With PBE, we obtain for the (11-20) surface of wurtzite AlN (P63mc) (7.8 Å film) an average nearest-neighbour interatomic distance of 1.848 Å, a height difference between the highest and lowest nuclei in the film of 6.239 Å and a shortest interatomic contact of 1.796 Å.
Calculations on a sheet of ZrSeTe (P3m1) (4 layers) with PBE+D3(BJ) yield an average nearest-neighbour interatomic distance of 2.747 Å, a thickness d from the bottommost to the topmost atom of 22.45 Å and an avg. interlayer spacing of 6.339 Å.
With LDA, we obtain for the (11-20) surface of GaAlAsSb (P3m1) (6.2 Å film) an average nearest-neighbour interatomic distance of 2.468 Å, a height difference between the highest and lowest nuclei in the film of 4.787 Å and a shortest interatomic contact of 2.401 Å.
Calculations on the beta-Sn3N4 (0001) surface (8.7 Å thick layer) with PBE yield an average nearest-neighbour interatomic distance of 2.031 Å, a height difference between the highest and lowest nuclei in the film of 7.702 Å and a shortest interatomic contact of 1.973 Å.
With PBEsol, we obtain for the (100) surface of HfTiGa2As2 (C2) (4.4 Å film) an average nearest-neighbour interatomic distance of 2.594 Å, a height difference between the highest and lowest nuclei in the film of 3.254 Å and a shortest interatomic contact of 2.533 Å.
Calculations on a sheet of ZrTe5 (Cmcm) (1 layer) with PBE+D3(BJ) yield an average nearest-neighbour interatomic distance of 2.900 Å, a thickness d from the bottommost to the topmost atom of 5.269 Å, a cell parameter a of 3.996 Å and a unit cell dimension b of 13.61 Å.
With r²SCAN, we obtain for the (001) surface of insoluble anhydrite (CaSO4) (10.5 Å thick layer) an average nearest-neighbour interatomic distance of 1.618 Å, a height difference between the highest and lowest nuclei in the film of 9.370 Å and a shortest interatomic contact of 1.462 Å.
With PBE+D3(BJ), we obtain for a nanosheet of ScSbSe2Te (No. 160) (3 ML) an average nearest-neighbour interatomic distance of 2.799 Å, a thickness d from the bottommost to the topmost atom of 25.98 Å and an avg. interlayer spacing of 9.597 Å.
Calculations on the VHfSi4 (010) surface (No. 38) (3.6 Å thick layer) with PBE yield an average nearest-neighbour interatomic distance of 2.455 Å, a height difference between the highest and lowest nuclei in the film of 3.259 Å and a shortest interatomic contact of 2.364 Å.
Calculations on a nanosheet of α-GeSe (No. 62) (3 ML) with rev-vdW-DF2 yield an average nearest-neighbour interatomic distance of 2.565 Å, a thickness d from the bottommost to the topmost atom of 13.68 Å and an avg. interlayer spacing of 5.550 Å.
With PBE, we obtain for the α-Li3Sb (0001) surface (12.5 Å thick layer) an average nearest-neighbour interatomic distance of 2.673 Å, a height difference between the highest and lowest nuclei in the film of 10.72 Å and a shortest interatomic contact of 2.590 Å.
Calculations on a (111) thin film of Ag2O (ca. 8 Å thick, outermost oxygen exchanged for sulfur) with LDA yield an average nearest-neighbour interatomic distance of 2.069 Å, a thickness d from the bottommost to the topmost atom of 7.954 Å and a separation between a replacement atom and the closest atom in the rest of the thin film of 2.271 Å.
With PBE, we obtain for the CdPdHf4 (100) surface (No. 12) (5.9 Å thick layer) an average nearest-neighbour interatomic distance of 2.904 Å, a height difference between the highest and lowest nuclei in the film of 3.666 Å and a shortest interatomic contact of 2.885 Å.
With PBE, we obtain for the scheelite-type MoSrO4 (001) surface (No. 88) (6.1 Å thick layer) an average nearest-neighbour interatomic distance of 1.903 Å, a height difference between the highest and lowest nuclei in the film of 4.889 Å and a shortest interatomic contact of 1.759 Å.
Calculations on a nanosheet of Sn2SeSTe2 with PBE yield an average nearest-neighbour interatomic distance of 2.750 Å, a thickness d from the bottommost to the topmost atom of 3.646 Å, a cell parameter a of 7.857 Å, a unit cell dimension b of 7.906 Å, a mean separation ⟨d⟩ between selenium and its 3 closest neighbors of 2.749 Å and a mean separation ⟨d⟩ between sulfur and its 3 closest neighbors of 2.632 Å.
With LDA, we obtain for the Al5PAs3Sb (11-20) surface (No. 160) (8.1 Å thick layer) an average nearest-neighbour interatomic distance of 2.420 Å, a height difference between the highest and lowest nuclei in the film of 7.312 Å and a shortest interatomic contact of 2.313 Å.
Calculations on a nanosheet of FeCrBr6 (No. 146) (2 ML) with rev-vdW-DF2 (remark: not the ground state) yield an average nearest-neighbour interatomic distance of 2.507 Å, a thickness d from the bottommost to the topmost atom of 9.018 Å and an avg. interlayer spacing of 6.108 Å.
Calculations on the (100) surface of gamma-Nb4N3 (I4/mmm) (8.7 Å film) with PBEsol yield an average nearest-neighbour interatomic distance of 2.119 Å, a height difference between the highest and lowest nuclei in the film of 6.975 Å and a shortest interatomic contact of 2.056 Å.
With PBEsol, we obtain for the ordered NaCl0.8Br0.2 (11-20) surface (No. 166) (6.0 Å thick layer) an average nearest-neighbour interatomic distance of 2.772 Å, a height difference between the highest and lowest nuclei in the film of 4.301 Å and a shortest interatomic contact of 2.713 Å.
With PBE, we obtain for the (100) surface of anatase TiO2 (I41/amd) (3.8 Å film) an average nearest-neighbour interatomic distance of 1.845 Å, a height difference between the highest and lowest nuclei in the film of 2.194 Å and a shortest interatomic contact of 1.787 Å.
With PBEsol, we obtain for the ordered LiCl0.5Br0.5 (11-20) surface (No. 156) (12.0 Å thick layer) (remark: doubtful) an average nearest-neighbour interatomic distance of 2.353 Å, a height difference between the highest and lowest nuclei in the film of 10.50 Å and a shortest interatomic contact of 2.255 Å.
Calculations on the NbVO4 (110) surface (No. 109) (4.7 Å thick layer) with r²SCAN yield an average nearest-neighbour interatomic distance of 1.861 Å, a height difference between the highest and lowest nuclei in the film of 4.397 Å and a shortest interatomic contact of 1.822 Å.
Calculations on the RuVO4 (010) surface (No. 14) (4.7 Å thick layer) with LDA yield an average nearest-neighbour interatomic distance of 1.795 Å, a height difference between the highest and lowest nuclei in the film of 3.732 Å and a shortest interatomic contact of 1.702 Å.
Calculations on the AgCo (11-20) surface (No. 187) (5.4 Å thick layer) with PBE (remark: doubtful) yield an average nearest-neighbour interatomic distance of 2.463 Å and a shortest interatomic contact of 2.250 Å.